Calculated properties

Ga2SiO5 (Pnnm, No. 58)
functional: r2SCAN, quasi-harmonic to first order
mean linear thermal expansion at 300 K by r2SCAN: 8.0 10⁻⁶/K
mean linear thermal expansion from 300 to 1000 K by r2SCAN: 9.4 10⁻⁶/K
mean Grüneisen parameter at 300 K by r2SCAN: 1.35
thermal pressure coefficient at 300 K by r2SCAN: 3.24 MPa/K
thermal expansion along a at 300 K by r2SCAN: 16.2 10⁻⁶/K
thermal expansion along b at 300 K by r2SCAN: 9.4 10⁻⁶/K

Cu2SnTeSe2 (Cmc21)
functional: HSE06+D3
volume: 24.0 Å³/atom

orthorhombic Mn2Ca3O7 (Cmc2_1, No. 36)
functional: hybrid DFT (HSE06)
remark: without scattering by spins
lattice thermal conductivity along a at 300 K by the Boltzmann equation in HSE06: 4.21 W/(m K)
lattice thermal conductivity along b at 300 K by the Boltzmann equation in HSE06: 4.65 W/(m K)
lattice thermal conductivity along c at 300 K by the Boltzmann equation in HSE06: 5.09 W/(m K)
mean lattice thermal conductivity with one isotope of each element at 300 K by the Boltzmann equation in HSE06: 4.66 W/(m K)
lattice thermal conductivity in its best direction at 300 K by the Boltzmann equation in HSE06: 5.09 W/(m K)

Hg2MgTe3 (Cc, No. 9)
functional: r2SCAN+rVV10
lattice thermal conductivity in its best direction at 300 K by the Boltzmann equation in r2SCAN: 0.45 W/(m K)